First-principles data

pristine Ru(0001) compared to a-TiO2 with a surface OH density of 4.1 per nm², initial uptake of tetrakis(dimethylamido)titanium after the inhibitor (dimethylamino)trimethylsilane (100 Pa; a full layer wherever it stays), precursor supplied at 10 Pa by transition-state theory on rev-vdW-DF2//r2SCAN+rVV10 (no better than guessing on published processes) (remark: this method missed its lab check on sticking probabilities; first steps on ideal surfaces, not a film's selectivity; one patch of a glass that a learned potential made; the limits are for a further step that takes 1 s or no time; this approach missed its lab check on selectivity; uptake on Ru(0001) may be too high; uptake on TiO2 is rough) -> lower limit of log10 of the uptake-rate ratio Ru(0001)/TiO2 at 150 °C 15.2, lower limit of log10 of the uptake-rate ratio Ru(0001)/TiO2 at 250 °C 12.4, lower limit of log10 of the uptake-rate ratio Ru(0001)/TiO2 at 350 °C 10.5, upper estimate of log10 of the uptake rate on Ru(0001) relative to TiO2 at 150 °C 18.3, upper estimate of log10 of the uptake rate on Ru(0001) relative to TiO2 at 250 °C 15.0, upper estimate of log10 of the uptake rate on Ru(0001) relative to TiO2 at 350 °C 12.7